* otherwise H-covered Si(001)-2×1 with rebonded SB steps, reaction Ge2H6(g) → GeH3* + GeH3* (dissociative adsorption) at two neighbouring rebonded atoms at a step's foot (bare Si and bare Si), 4.73 nm² cell: transition-state theory on HSE06-D3(BJ)//r²SCAN+rVV10 (remark: r2SCAN+rVV10 missed its lab check on barriers) log10 of the rate constant of crossing the barrier in s⁻¹ (from the adsorbed state, 800 °C) 10.6, log10 of the rate constant of crossing the barrier in s⁻¹ (from the adsorbed state, 1000 °C) 10.9